Calculated properties

Q: What does DFT (r2SCAN) give for the Ca-Ag-Al compound Ca₂AgAl (P2₁/m, monoclinic)?
A: The CIE 1976 lightness is 87, the CIELAB a* is -1, the color parameter b* is 5 and the chroma (C*_ab) is 5.

Q: What does DFT (r2SCAN) give for HfTiMn2 (P4/mmm)?
A: The CIE 1976 lightness is 67, the CIELAB a* is 0.00, the color parameter b* is -4 and the chroma (C*_ab) is 4.

Q: What does DFT (r2SCAN) give for the Dy-Pt-Sn compound DyPtSn (P6̄2m, hexagonal)?
A: The CIE 1976 lightness is 76, the CIELAB a* is 0.00, the color parameter b* is 7 and the chroma (C*_ab) is 7.

Q: What does r²SCAN+rVV10 give for Ba₄SbP (P4/mmm, tetragonal)?
A: The CIE 1976 lightness is 58, the CIELAB a* is 2, the color parameter b* is -9 and the chroma (C*_ab) is 9.

Q: What does DFT (r2SCAN) give for Mg5Zr3 (P4/mmm)?
A: The CIE 1976 lightness is 92, the CIELAB a* is 0.00, the color parameter b* is 4 and the chroma (C*_ab) is 4.

Q: What does DFT (r2SCAN) give for SrCoAl4 (Pmma)?
A: The CIE 1976 lightness is 79, the CIELAB a* is 0.00, the color parameter b* is 1 and the chroma (C*_ab) is 1.

Q: What does DFT (r2SCAN) give for Cr5B2P (I4/mcm)?
A: The CIE 1976 lightness is 79, the CIELAB a* is 0.00, the color parameter b* is 3 and the chroma (C*_ab) is 3.

Q: What does DFT (r2SCAN) give for Sr₂Pd₄GeBi₃ (P4̄m2, tetragonal)?
A: The CIE 1976 lightness is 75, the CIELAB a* is 11, the color parameter b* is 23 and the chroma (C*_ab) is 26.

Task: estimate the DFT (r2SCAN) result for the Sr-Ag-Au compound SrAg₂Au₃ (Cmcm, orthorhombic).
Answer: CIE 1976 lightness 85, CIELAB a* -1, color parameter b* 10 and chroma (C*_ab) 10

Task: estimate the DFT (r2SCAN) result for HfZrBiAs (hafnium zirconium bismuth arsenide) (P6₃mc, hexagonal).
Answer: CIE 1976 lightness 73, CIELAB a* 3, color parameter b* -4 and chroma (C*_ab) 5

Task: estimate the DFT (r2SCAN) result for BiSc₄N₂S (P6̄m2, hexagonal).
Answer: CIE 1976 lightness 76, CIELAB a* 3, color parameter b* 17 and chroma (C*_ab) 17

Task: estimate the DFT (r2SCAN) result for the Nb-Mo-Pt compound Nb₆MoPt (Pm3̄, cubic).
Answer: CIE 1976 lightness 85, CIELAB a* 1, color parameter b* 4 and chroma (C*_ab) 4

Q: What does DFT (r2SCAN) give for the Ca-Sc-Ni-Ga compound CaScNi₂Ga (Imm2, orthorhombic)?
A: The CIE 1976 lightness is 78, the CIELAB a* is 3, the color parameter b* is 0.00 and the chroma (C*_ab) is 3.

Task: estimate the DFT (r2SCAN) result for the La-Ir-Pd-Au compound La₂IrPdAu (P4/nmm, tetragonal).
Answer: CIE 1976 lightness 77, CIELAB a* 1, color parameter b* 0.00 and chroma (C*_ab) 1

Task: estimate the DFT (r2SCAN) result for CoGa2Al6 (P-62m).
Answer: CIE 1976 lightness 86, CIELAB a* 2, color parameter b* -3 and chroma (C*_ab) 4

Q: What does DFT (r2SCAN) give for Sc2NiIr (P4/mmm)?
A: The CIE 1976 lightness is 69, the CIELAB a* is 11, the color parameter b* is 8 and the chroma (C*_ab) is 14.

Q: What does DFT (r2SCAN) give for the Pt-Au-Ga compound PtAuGa₄ (P4/mmm, tetragonal)?
A: The CIE 1976 lightness is 81, the CIELAB a* is 9, the color parameter b* is 10 and the chroma (C*_ab) is 14.

Task: estimate the DFT (r2SCAN) result for CuSc2Se4 (Fd-3m).
Answer: CIE 1976 lightness 57, CIELAB a* -4, color parameter b* -16 and chroma (C*_ab) 17

Task: estimate the DFT (r2SCAN) result for the Y-Mg-Pd-Cu compound Y₃Mg₃Pd₂Cu (P6̄2m, hexagonal).
Answer: CIE 1976 lightness 83, CIELAB a* -1, color parameter b* 10 and chroma (C*_ab) 10

Q: What does DFT (r2SCAN) give for Heusler Rh₂CuSn (Fm3̄m, cubic)?
A: The CIE 1976 lightness is 78, the CIELAB a* is 1, the color parameter b* is 6 and the chroma (C*_ab) is 6.

Q: What does DFT (r2SCAN) give for the La-Pd-Ag compound La₂Pd₃Ag₆ (P6̄2m, hexagonal)?
A: The CIE 1976 lightness is 75, the CIELAB a* is 5, the color parameter b* is 1 and the chroma (C*_ab) is 5.

Task: estimate the DFT (r2SCAN) result for the Ca-Ir-In compound CaIr₂In₃ (Cmcm, orthorhombic).
Answer: CIE 1976 lightness 75, CIELAB a* 2, color parameter b* 9 and chroma (C*_ab) 9

Task: estimate the DFT (r2SCAN) result for the Nb-V-Mo-Fe compound NbVMoFe (F4̄3m, cubic).
Answer: CIE 1976 lightness 81, CIELAB a* 2, color parameter b* 1 and chroma (C*_ab) 2

Task: estimate the DFT (r2SCAN) result for Ca₃ZnGa₃Ge₂ (calcium zinc gallium germanide) (P6̄2m, hexagonal).
Answer: CIE 1976 lightness 84, CIELAB a* -2, color parameter b* 4 and chroma (C*_ab) 4